Simulation summary

r²SCAN+rVV10//rev-vdW-DF2 run on MoO₂Cl₂/t-MoSi₂(112) (Si-terminated) (remark: the same calculation in rev-vdW-DF2 missed its lab check on binding energies; some starts fell apart, so it may be short-lived) finished: free energy of adsorption with harmonic vibrational contributions at 200 °C and 10 Pa = -1.82 eV, free energy of adsorption with harmonic vibrational contributions at 300 °C and 10 Pa = -1.53 eV, free energy of adsorption with harmonic vibrational contributions at 400 °C and 10 Pa = -1.25 eV
rev-vdW-DF2 run on MoO₂F₂/Mo(110) (remark: this method missed its lab check on binding energies) finished: free energy of adsorption with harmonic vibrational contributions at 200 °C and 10 Pa = -2.68 eV, free energy of adsorption with harmonic vibrational contributions at 300 °C and 10 Pa = -2.41 eV, free energy of adsorption with harmonic vibrational contributions at 400 °C and 10 Pa = -2.13 eV
optB88-vdW//rev-vdW-DF2 run on Al(CH3)F2 adsorbed on Rh(211) (remark: the same calculation in rev-vdW-DF2 missed its lab check on binding energies; some starts fell apart, so it may be short-lived) finished: free energy of adsorption with harmonic vibrational contributions at 200 °C and 10 Pa = -0.59 eV, free energy of adsorption with harmonic vibrational contributions at 300 °C and 10 Pa = -0.33 eV, free energy of adsorption with harmonic vibrational contributions at 400 °C and 10 Pa = -0.08 eV
optB88-vdW//rev-vdW-DF2 run on CHICO/Ru(0001) (remark: the same calculation in rev-vdW-DF2 missed its lab check on binding energies; some starts fell apart, so it may be short-lived) finished: free energy of adsorption with harmonic vibrational contributions at 200 °C and 10 Pa = -1.73 eV, free energy of adsorption with harmonic vibrational contributions at 300 °C and 10 Pa = -1.43 eV, free energy of adsorption with harmonic vibrational contributions at 400 °C and 10 Pa = -1.14 eV
r²SCAN+rVV10//rev-vdW-DF2 run on SiO adsorbed on Ir(111) (remark: the same calculation in rev-vdW-DF2 missed its lab check on binding energies) finished: free energy of adsorption with harmonic vibrational contributions at 200 °C and 10 Pa = -2.31 eV, free energy of adsorption with harmonic vibrational contributions at 300 °C and 10 Pa = -2.07 eV, free energy of adsorption with harmonic vibrational contributions at 400 °C and 10 Pa = -1.84 eV
rev-vdW-DF2 run on CH₃CH₂CH₃ adsorbed on the silicon-terminated (021) face of the C49 polymorph of TiSi₂ (a axis shortest, b axis longest) (remark: this method missed its lab check on binding energies) finished: free energy of adsorption with harmonic vibrational contributions at 200 °C and 10 Pa = 0.78 eV, free energy of adsorption with harmonic vibrational contributions at 300 °C and 10 Pa = 0.98 eV, free energy of adsorption with harmonic vibrational contributions at 400 °C and 10 Pa = 1.19 eV